DFT results

Crystal & Symmetry & Method & Remark & Result \\
\hline
La$_{3}$Mg$_{2}$Ag$_{3}$In & Amm2, no. 38 & r²SCAN & - & per-atom electron population of the occupied La(5d) states 2.4; occupied La 5d band center relative to the Fermi level -1.63 eV; per-atom electron population of the occupied La(4f) states 0.1; occupied La 4f band center relative to the Fermi level -1.26 eV; per-atom electron population of the occupied Ag(4d) states 9.7; occupied Ag 4d band center relative to the Fermi level -5.23 eV \\
KNdSiS$_{4}$ & P2$_{1}$, no. 4 & HSE & 4f levels left out & theoretical direct band gap 3.67 eV \\